| Formula | Space group | Case | Functional | Cleavage energy [J/m2] |
|---|---|---|---|---|
| Sn2WMo2S10 | Cm | ultrathin sheet, 2L | HSE06+D3 | 0.31 |